| Compound | Space group | Case | Theory | Remark | Isotropic ⁹¹Zr hyperfine coupling a [MHz] |
|---|---|---|---|---|---|
| monoclinic ZrO2 | P2_1/c | vacancy-Cl pair (V_O–Cl_O), charge 0, spin 1/2, on the O site with 3 Zr at a mean 2.09 Å and the O site with 3 Zr at a mean 2.09 Å, about C1 symmetry, nucleus: Zr with 7 O at 2.06 to 2.25 Å, 3.36 Å from the atom with the most spin | r2SCAN on HSE06 geometries | hardly checked against measurements for such a metal; much of the isotropic part may be the PAW potential's error; the isotropic part is numerically unsure by about 3 MHz; the orbital term is left out, and may be large; the isotropic part lacks core polarization; in a test radical the isotropic part was over 25% off the all-electron value | -3.49 |